First-principles data

Rb2NaRhCl6(10-10) surface (#164), 6.0 Å film by PET-OMat-S (machine-learned potential) => surface energy 0.08 J/m²